Simulation summary

At the HSE06 hybrid DFT level, titanium incorporated on the hafnium sublattice in ordered Hf0.5Zr0.5O2 (Pc) (polar orthorhombic phase, Hf and Zr in alternate (001) planes, charge -2, spin 1, about C1 symmetry, nucleus: Zr with 7 O at 2.05 to 2.34 Å, 3.38 Å from the atom with the most spin) (remark: hardly checked against measurements for such a metal; the isotropic part lacks core polarization) shows a ⁹¹Zr dipolar hyperfine term T (A∥ = a_iso + 2T) of -0.21 MHz.
At the r2SCAN meta-GGA level, an O atom (bonded to 4 In at 2.12 to 2.33 Å) in amorphous indium-gallium oxide (2:1 In:Ga) (defect-free, quenched sample 1) (remark: such values missed their lab check; a learned potential made the glass; the sign means little, as η is near 1) shows a ¹⁷O quadrupolar coupling constant C_Q of -1.52 MHz and a quadrupolar asymmetry of 0.99.
According to rev-vdW-DF2, the reaction PtF6* + Si* → PtF5* + SiF* on Si-terminated PtSi(011) (axes b < a < c) (remark: this method puts whole depositions too far uphill) has an energy of reaction with all species adsorbed separately of -2.22 eV.
At the DD-PBE0 level, O interstitial in low-density amorphous InGaZnO4 (5.24 g/cm³) (at a site where it rests at charge 0 as a peroxide ion, with O bonded to Zn at 1.96 Å, Zn at 2.10 Å, In at 2.23 Å, and O bonded to Zn at 2.01 Å, In at 2.32 Å) (remark: a learned potential made the glass; not checked against measurements, and a related check on crystals missed; a single hole may be bound too weakly; one site in one model) shows a charge-state transition level (0/-1) under the CBM of 1.15 eV, a charge-state transition level (-1/-2) under the CBM of 1.77 eV, a charge-state transition level (0/-1) referenced to the VBM of 2.76 eV and a charge-state transition level (-1/-2) referenced to the VBM of 2.14 eV.
At the RPBE on rescaled r²SCAN geometries level, an added oxygen atom in amorphous Ir45Ta55 (mean over cells, most stable site half filled in equilibrium with ideal triplet O2 gas) (remark: not checked against measurements; a site's energy may be too low, if the glass itself settled; a learned potential made the glass) shows a log₁₀(p/bar) of the gas at 25 °C of -92.0, a log₁₀(p/bar) of the gas at 100 °C of -71.5 and a log₁₀(p/bar) of the gas at 400 °C of -35.5.
According to optB88-vdW//r²SCAN+rVV10, MoOF4 adsorbed on a full inhibitor layer of butanethiol (bound by BuSH → C4H9S* + ½ H2; 5.9 per nm²), less one molecule per cell, on Mo (110), bare (1.54 nm² cell) (remark: not checked against measurements; it binds more strongly between the inhibitors; the adsorbed precursor is ionized, so this holds only at about one per cell) has a non-dissociative adsorption energy (negative if bound) of -1.43 eV.
According to r²SCAN+rVV10+SOC, Ta on W's site beside a vacancy of Se in free-standing monolayer 2H-WSe2 (remark: a carrier spreads over the cell; such values missed their lab check) has a charge-state transition level (0/-1) referenced to the VBM of 0.36 eV, a charge-state transition level (0/-1) under the CBM of 1.06 eV and a position of the 0/-1 defect transition level relative to E_vac of -4.73 eV.
At the PBEsol on r²SCAN+rVV10 geometries level, a short-circuited SrRuO3/BaTiO3/SrRuO3 (001) capacitor with a tetragonal P4mm film and RuO2-terminated electrodes (17 cation planes thick, ending in BaO, at -1% biaxial strain, cubic perovskite SrRuO3 strained to fit the film, abrupt single-domain model) (remark: the same calculation in r2SCAN+rVV10 missed its lab check; sensitive to spin; a band edge is near the Fermi level in r2SCAN+rVV10, so carriers may spill into the film; includes any change in the interface's bonding) shows an n-type SBH difference between polarization states (away from minus toward the electrode) of 0.88 eV.
At the r²SCAN+rVV10 level, a C atom (in C3H9Si; bonded to 3 H and Si; one of 3 alike) of reacted SiHMe3 (split into C3H9Si (on N) and H (on Ta)) on distorted, bare (100) slab of cubic TaN (coverage 0.65 per nm²) (remark: the thin slab distorts; the surface is metastable, as it has a lower form; other products may be lower) shows a shortest C–H bond length of 1.09 Å, a C-H bond length (max) of 1.10 Å, a carbon–silicon bond length of 1.87 Å and a vertical position with respect to the top non-H surface atom prior to adsorption of 2.8 Å.
According to HSE06 ΔSCF on r²SCAN+rVV10 geometries, a C atom (bonded to 2 H, O and C; one of 5 alike) of intact adsorbed Ta(OEt)5 on silanol-terminated SiO2 (α-cristobalite, (101) face) with 4.9 single ≡Si–OH sites per nm² (coverage 0.61 per nm²) (remark: not checked against measurements) has a core-level C 1s binding-energy shift (relative to C bonded to 2 H, O and C in gaseous Ta(OEt)5) of -0.31 eV.
According to r²SCAN+rVV10, centrosymmetric orthorhombic (Pbcn) HfO2 with Sr dopants on 3.12% of the metal sites and dopant-compensating vacancies on 1.56% of the O sites (clamped to the polar phase's (001) plane at -1% biaxial strain, in its own lowest orientation, one quasi-random Hf31SrO63 cell) has an effective coordination number around Sr of 6.0, a mean bond length around Sr of 2.452 Å, an effective coordination number around Hf of 5.8, a mean bond length around Hf of 2.081 Å, an effective coordination number around O of 2.9 and a mean bond length around O of 2.083 Å.
At the DD-RSH-CAM level, nickel incorporated on the silicon sublattice in 4H-carborundum (on the 2b site with 4 C neighbours at a mean 1.89 Å) shows a Ni–C nearest-neighbour bond length for charge -2 of 2.04 Å and an off-center displacement of Ni (charge state -2) of 0.05 Å.
At the LAK with a full core hole on r²SCAN geometries level, an O atom (neighbours Zn at 1.91 Å (which has 3 O), Zn at 1.96 Å (4 O), Zn at 1.98 Å (4 O), Zn at 2.02 Å (4 O); 2.9 Å from the defect) at an O vacancy (charge +2; the missing O was bonded to 1 In, 1 Ga and 1 Zn; nearest metals In at 2.2 Å, Zn at 2.3 Å, Ga at 2.8 Å, Zn at 3.1 Å and Zn at 3.4 Å) in non-crystalline In–Ga–Zn oxide with [In]:[Ga]:[Zn] = 1:1:4 (1 eV broadening, energy scale calibrated to ZnO's measured peak) (remark: not checked against measurements; a learned potential made the glass) shows an O K-edge absorption cross section at the 1st of 3 peaks of 1.04 Mb, a σ_peak (O K-edge, 2nd of 3 peaks) of 0.48 Mb and a maximum cross-section of the 3rd of 3 peaks in the O K-edge absorption spectrum of 0.37 Mb.
According to rev-vdW-DF2, tBuCOOH adsorbed on bare Co(0001) (coverage 1.19 per nm², intact) has a length of the shortest adsorbate-to-surface O-Co bond of 2.01 Å.
According to r²SCAN+rVV10 on rev-vdW-DF2 geometries, an ordered monolayer of the alcohol C8H18O (R-OH → RO* + H*, R = octyl, H* on a surface anion) on bare α-Al2O3(0001) (5.11 molecules per nm², 1 per cell) (remark: not checked against measurements) has a per-molecule reaction energy ΔEr (from the uncoated surface and gaseous reactant, ΔEr < 0 favorable) of -2.29 eV.
According to r2SCAN meta-GGA, Y,Sc-codoped t-Hf0.5Zr0.5O2 (P42/nmc) with 6.25% Y and 6.25% Sc on the cation sublattice and 3.12% of O sites vacant for charge compensation (stress-free, one quasi-random Hf14Zr14Y2Sc2O62 cell) (remark: not checked against measurements; the tetragonal cell is distorted, and is tetragonal only on average) has a mean optical dielectric constant of 4.80.
According to ωB97M-V//ωB97X-D3(BJ), the gas-phase dissociative ionization e⁻ + ZrH(NHMe)3 → ZrH(NHMe)2⁺ + NHMe + 2 e⁻ (remark: not checked against measurements) has a thermochemical threshold Eth(0 K) of 9.98 eV.
According to r2SCAN meta-GGA, Mg at the coincidence interface of Cu(111) with N-terminated WC-type TaN(0001) (one solute atom per 0.66 nm², matched at 4:3 surface cells, rotated by 30°, TaN strained by -0.6% and -0.6%) (remark: not checked against measurements; an idealized interface, with no sites tried inside the TaN) has a solute segregation energy to the lowest-energy site from a substitutional site in bulk Cu (negative if bound) of -1.16 eV.
At the rev-vdW-DF2 level, the reaction Ru(cod)* + O* → Ru* + cyclo[CH(O)CH2CH2CHCHCH2CH2CH]* on Ru(0001) (cod: 1,5-cyclooctadiene) (remark: this method missed its lab check; the saddle is only one stage's, and another may be higher; the barrier may be too low, as DFT didn't follow the whole path; DFT didn't follow the whole path) shows an ETS − EIS, with the reactants adsorbed separately as the initial state of 2.60 eV.
At the r²SCAN-D4//ωB97X-D3(BJ) level, electron-impact cracking of HfCl3(NC4H8) gas to HfCl3⁺ + NC4H8 + 2e⁻ (ligand: pyrrolidino) (remark: not checked against measurements) shows a thermochemical threshold Eth(0 K) of 11.76 eV.
At the r²SCAN + T-matrix and Boltzmann transport level, phosphorus incorporated on the boron sublattice in cubic boron nitride (charge +2, no free-carrier scattering, 1e20 defects/cm³) (remark: this method missed its lab check on dopants that give free carriers; the defect's scattering is probably a little low) shows a ⟨τph-def⁻¹⟩ at 3 THz (IFC perturbation only) of 0.011 ns⁻¹, a ⟨τph-def⁻¹⟩ at 4 THz (IFC perturbation only) of 0.040 ns⁻¹, a ⟨τph-def⁻¹⟩ at 6 THz (IFC perturbation only) of 0.24 ns⁻¹, a ⟨τph-def⁻¹⟩ at 8 THz (IFC perturbation only) of 0.81 ns⁻¹, a ⟨τph-def⁻¹⟩ at 12 THz (IFC perturbation only) of 3.5 ns⁻¹ and a ⟨τph-def⁻¹⟩ at 16 THz (IFC perturbation only) of 14 ns⁻¹.
According to HSE06 (relaxed in HSE06), interstitial H in amorphous In-Ga-Zn oxide (In:Ga:Zn = 3:2:1) (174-atom sample no. 3, Fermi level at the conduction band minimum, against ½H2) (remark: a learned potential made the glass; the activation energy is too high, to judge by measurements) has a formation plus migration energy for long-range diffusion, from the lowest-energy site, charge state +1 of 0.27 eV.
According to ωB97M-V/C-PCM//B3LYP-D4, the aqueous cleavage of the In-O bond of In(OH)2(H2O)-OZn(OH)(H2O)2 (a cluster model of an oxide of In, Ga, Zn or Sn, such as IGZO or ITO) by F⁻ (3 further explicit waters, etchant at 1 mol/L, a path on which the metal first binds the new group) (remark: this method missed its lab check; includes the metal's uptake of water; the metal may hold too few waters; forms with a further bridge, which can be much lower, were left out) has a Gibbs free energy of the reactant complex relative to the separated reactants at 25 °C of -21.9 kJ/mol, a Gibbs free energy of the first transition state (In-F bond formation) relative to the separated reactants at 25 °C of 3.6 kJ/mol, a relative free energy of the pre-cleavage intermediate carrying a new non-aqua ligand on the metal (25 °C, sum of isolated reactants set to zero) of -30.0 kJ/mol, a relative free energy of TS2 at 25 °C (In-O cleavage, separated reactants taken as zero) of 7.5 kJ/mol and a ΔG(separated reactants → product complex) at 25 °C of -12.1 kJ/mol.
At the r2SCAN meta-GGA level, an In atom (bonded to 6 O; 3.75 Å from the defect) at interstitial H (charge -1; as a hydroxyl; nearest metals Zn at 2.3 Å, Zn at 2.4 Å, Ga at 2.5 Å, In at 2.7 Å and In at 3.0 Å) in non-crystalline In–Ga–Zn oxide with [In]:[Ga]:[Zn] = 1:2:1 (remark: such values missed their lab check, which had only other elements; a learned potential made the glass; metals trap two of the electrons, and in HSE06 such forms are almost never as stable as charge +1; the sign means little, as η is near 1) shows a C_Q (e²qQ/h) of ¹¹⁵In of 251 MHz and a quadrupolar asymmetry of 0.90.